Calculations on Na3TaSe3Te (Cmc21) with r²SCAN yield a formation energy of -1.1 eV/atom.

With MACE-MPA-0 (machine-learned potential), we obtain for orthorhombic Pt2Ta2GeSi (Pmc2_1) a formation energy of -0.6 eV/atom.

With r²SCAN, we obtain for cubic SnMg6SiNF (F-43m) a formation energy of -0.8 eV/atom.

With SCAN, we obtain for orthorhombic Al3Ru3NbTi (Pmm2) (remark: doubtful: it includes the strain energy of another functional's geometry) a formation energy of -0.5 eV/atom.

With PBEsol, we obtain for CdPb3SSe3 (Immm) (Imm2 order with 42% unlike pairs) a formation energy of -0.5 eV/atom.

Calculations on monoclinic Pt4VSe10 (C2/m) with rev-vdW-DF2 yield a formation energy of -0.4 eV/atom.

Calculations on rhombohedral TiNb4C5 (R-3m) with r²SCAN yield a formation energy of -0.8 eV/atom.

Calculations on monoclinic Sn3CdPb2S6 (C2/m) with r²SCAN (remark: doubtful: it includes the strain energy of another functional's geometry) yield a formation energy of -0.5 eV/atom.

Calculations on Ca4ZnO5 (I4) with PBEsol yield a formation energy of -2.7 eV/atom.

With PBEsol, we obtain for orthorhombic NiLu2O4 (Fmmm) a formation energy of -2.5 eV/atom.

Calculations on MgRh2S4 (Fd-3m) with PET-OMat-S (machine-learned potential) yield a formation energy of -0.7 eV/atom.

With PBEsol, we obtain for tetragonal Y2S2Te (I4/mmm) a formation energy of -1.6 eV/atom.

Calculations on MoSn2 (Fddd) with LDA (remark: doubtful: it includes the strain energy of another functional's geometry) yield a formation energy of 0.0 eV/atom.

Calculations on cubic Co6Ti2B (Fm-3m) with WC yield a formation energy of -0.4 eV/atom.

With SevenNet-0 (machine-learned potential), we obtain for orthorhombic Ga3V2Si (Fdd2) a formation energy of -0.2 eV/atom.

Calculations on triclinic AgC2Se2O6F6 (P-1) with rev-vdW-DF2 yield a formation energy of -0.9 eV/atom.